Compound	Space group	Method	Bulk modulus B [GPa]
tetragonal CoFeTa₄	I422	SevenNet-0 (machine-learned potential)	228